DFT results

[r2SCAN+rVV10] zero-bias junction of FE ZrO₂(001) (Pca2_1) with Ti-terminated TiN(111) on both sides, 8 cation planes thick, rock-salt TiN strained to fit the film, abrupt single-domain model, polarization counted from cubic fluorite, with 1/2 H added for each outermost cation at its top interface (remark: not checked against measurements; a band edge is near the Fermi level in r2SCAN+rVV10, so carriers may spill into the film; electrons in the film probably pin an interface's barrier): difference between the polarities in the two interfaces' mean electron barrier (polarized up minus down) = 0.29 eV
[PBEsol on r2SCAN+rVV10 geometries] shorted Hf₀.₅Zr₀.₅O₂-based FeCAP (Pca21 phase, (111) orientation) with Ir(111) electrodes, 6 cation planes thick, ordered alloy, fcc Ir strained to fit the film, abrupt single-domain model, polarization counted from cubic fluorite, with 1/2 O added and 1/2 H added for each outermost cation at its top interface (remark: not checked against measurements): difference between the polarities in the two interfaces' mean electron barrier (polarized up minus down) = 0.11 eV, energy difference between the polarities (polarized up minus down) = -0.28 J/m²